DFT results

We ran HSE06 on r²SCAN geometries on Si-site Sb impurity at the 30-degree Shockley partial dislocation in Si in Fd-3m, No. 227 (Burgers vector 1/6⟨112⟩, line along ⟨110⟩, glide plane (111), core structure: glide set, with its core atoms paired along the line, one defect per 15.4 Å of line) (remark: the same calculation in r2SCAN missed its lab check) and found that its binding energy to the dislocation (positive if they attract, Fermi level 0.16 eV above the valence band) is 0.20 eV and its binding energy to the dislocation (positive if they attract, Fermi level 1.11 eV above the valence band) is 0.20 eV.